At the PET-OMat-S (machine-learned potential) level, Mg2CdHgZnS5 (space group Cm) shows a modulus of rigidity (Hill average) of 20.13 GPa, an isotropic Young's modulus in the Voigt–Reuss–Hill (VRH) scheme of 53.88 GPa, a highest zone-center phonon frequency of the computed cell of 342.0 1/cm, a Poisson's ratio from the Hill-averaged bulk and shear moduli of 0.338, a speed of sound (longitudinal, polycrystalline) of 4.478 km s⁻¹ and a S-wave velocity of the polycrystalline material of 2.215 km s⁻¹.
At the PBEsol level, HgTlGaSnBr4 (space group No. 8) shows a modulus of rigidity (Hill average) of 7.75 GPa, an isotropic Young's modulus in the Voigt–Reuss–Hill (VRH) scheme of 20.44 GPa, a Poisson's ratio from the Hill-averaged bulk and shear moduli of 0.319, a speed of sound (longitudinal, polycrystalline) of 2.152 km s⁻¹ and a S-wave velocity of the polycrystalline material of 1.111 km s⁻¹.
At the SevenNet-l3i5 (machine-learned potential) level, CaInCrF6 (space group No. 149) shows a modulus of rigidity (Hill average) of 10.34 GPa, an isotropic Young's modulus in the Voigt–Reuss–Hill (VRH) scheme of 27.87 GPa, a C11 of 59.13 GPa, a C12 of 38.48 GPa, a C13 of 19.37 GPa and a C33 of 30.01 GPa.
At the PET-OMAD-S (machine-learned potential) level, Ga4Al2As3P3 (space group P3m1) shows a modulus of rigidity (Hill average) of 39.35 GPa, an isotropic Young's modulus in the Voigt–Reuss–Hill (VRH) scheme of 99.69 GPa, a C11 of 129.2 GPa, a C12 of 51.59 GPa, a C13 of 31.86 GPa and a C33 of 152.3 GPa.
At the MACE-MPA-0 (machine-learned potential) level, Sr2CdO2ClBr (space group I4mm) shows a modulus of rigidity (Hill average) of 22.20 GPa, an isotropic Young's modulus in the Voigt–Reuss–Hill (VRH) scheme of 57.59 GPa, a C11 of 108.2 GPa, a C12 of 52.16 GPa, a C13 of 21.78 GPa and a C33 of 55.09 GPa.
According to SevenNet-0 (machine-learned potential), GeHfO4 (space group No. 65) has a modulus of rigidity (Hill average) of 106.2 GPa, an isotropic Young's modulus in the Voigt–Reuss–Hill (VRH) scheme of 271.9 GPa, a Poisson's ratio from the Hill-averaged bulk and shear moduli of 0.281, a speed of sound (longitudinal, polycrystalline) of 6.686 km s⁻¹, a S-wave velocity of the polycrystalline material of 3.693 km s⁻¹ and a Debye temperature from elastic wave velocities of 547.5 K.
According to PBEsol, ZnSnPAs (space group No. 160) has a modulus of rigidity (Hill average) of 32.40 GPa, an isotropic Young's modulus in the Voigt–Reuss–Hill (VRH) scheme of 82.82 GPa, a C11 of 120.9 GPa, a C12 of 45.13 GPa, a C13 of 28.90 GPa and a C33 of 113.8 GPa.
At the SevenNet-0 (machine-learned potential) level, Y2AuZnSi2 (space group P-6m2) shows a modulus of rigidity (Hill average) of 24.67 GPa, an isotropic Young's modulus in the Voigt–Reuss–Hill (VRH) scheme of 67.84 GPa, a C11 of 142.6 GPa, a C12 of 91.95 GPa, a C13 of 71.04 GPa and a C33 of 94.22 GPa.
At the PBEsol level, Zn3S2Te (space group P63mc) shows a modulus of rigidity (Hill average) of 29.62 GPa, an isotropic Young's modulus in the Voigt–Reuss–Hill (VRH) scheme of 77.13 GPa, a C11 of 106.8 GPa, a C12 of 47.35 GPa and a C13 of 37.73 GPa.
According to PET-OMAD-S (machine-learned potential), Ca2Zn2SiGa (space group No. 187) has a modulus of rigidity (Hill average) of 29.74 GPa, an isotropic Young's modulus in the Voigt–Reuss–Hill (VRH) scheme of 73.60 GPa, a C11 of 128.2 GPa, a C12 of 35.87 GPa, a C13 of 38.40 GPa and a C33 of 36.07 GPa.
At the PET-MAD-S 1.6 (machine-learned potential) level, SrInGa (space group P3m1) (remark: doubtful: it relaxed to a cell whose proportions differ from the given one's by over 8%) shows a modulus of rigidity (Hill average) of 30.81 GPa, an isotropic Young's modulus in the Voigt–Reuss–Hill (VRH) scheme of 73.42 GPa, a C11 of 108.1 GPa, a C12 of 20.17 GPa, a C13 of 20.07 GPa and a C33 of 46.81 GPa.
According to r2SCAN, AlPSSe3 (space group P1) has a modulus of rigidity (Hill average) of 15.78 GPa, an isotropic Young's modulus in the Voigt–Reuss–Hill (VRH) scheme of 38.70 GPa, a Poisson's ratio from the Hill-averaged bulk and shear moduli of 0.226, a speed of sound (longitudinal, polycrystalline) of 3.562 km s⁻¹ and a S-wave velocity of the polycrystalline material of 2.119 km s⁻¹.
At the PBEsol level, Pt7Ag (space group Fm-3m) shows a modulus of rigidity (Hill average) of 82.16 GPa, an isotropic Young's modulus in the Voigt–Reuss–Hill (VRH) scheme of 223.5 GPa, a C11 of 347.0 GPa, a C12 of 225.3 GPa, a C44 of 100.5 GPa and a Poisson's ratio from the Hill-averaged bulk and shear moduli of 0.360.
At the PET-OMat-S (machine-learned potential) level, Sr2BN2I (space group No. 166) shows a modulus of rigidity (Hill average) of 16.06 GPa, an isotropic Young's modulus in the Voigt–Reuss–Hill (VRH) scheme of 42.69 GPa, a C11 of 77.90 GPa, a C12 of 31.04 GPa, a C13 of 22.71 GPa and a C33 of 68.37 GPa.
At the GFN1-xTB (tight binding) level, Sn3Si2 (space group No. 160) shows a modulus of rigidity (Hill average) of 20.67 GPa, an isotropic Young's modulus in the Voigt–Reuss–Hill (VRH) scheme of 55.95 GPa, a C11 of 94.33 GPa, a C12 of 50.82 GPa, a C13 of 45.34 GPa and a C33 of 100.8 GPa.
At the SevenNet-0 (machine-learned potential) level, CaLaAu2As2 (space group No. 164) shows a modulus of rigidity (Hill average) of 16.95 GPa, an isotropic Young's modulus in the Voigt–Reuss–Hill (VRH) scheme of 47.05 GPa, a C11 of 117.6 GPa, a C12 of 87.33 GPa, a C13 of 45.12 GPa and a C33 of 76.70 GPa.